Calculated properties

Compound, Symmetry, System, Functional, Strain energy per atom [meV atom⁻¹], τ [GPa]
Sn2Ge5Si, P3m1, strained +2.4% in shear between [0001] and [11-20], MACE-MPA-0 (machine-learned potential), 1.229, 0.636